Simulation summary

monoclinic Ga3Al2P3Sb2 (Cm), substitutional germanium on the phosphorus site (site 2 of 2), 1 in 9; HSE06; calculated widest gap near the Fermi level 0.835 eV; calculated gap between filled and empty levels 0.000 eV
Sr2TeI2 (P-3m1), Sb substituting for Te, 1 in 7; MS0; calculated widest gap near the Fermi level 2.455 eV; calculated gap between filled and empty levels 0.000 eV